At the HSE06 level, RbBH4 in F-43m, no. 216 shows a calculated band gap of 7.09 eV.